When CdHgS2 [P-4m2] is calculated with hybrid DFT (HSE06) (remark: doubtful: it includes the strain energy of another functional's geometry), the energy relative to the composition-weighted average of HgS and CdS in their F-43m forms is 0.573 meV atom⁻¹.
When ordered Cd0.75Hg0.25S [P-43m] is calculated with DFT (PBE), the energy relative to the composition-weighted average of HgS and CdS in their F-43m forms is 2.573 meV atom⁻¹.